Calculated properties

With DFT (PBEsol), we obtain for Ta3Nb2Bi (Cmmm) an atomic volume of 18.6 Å^3/atom.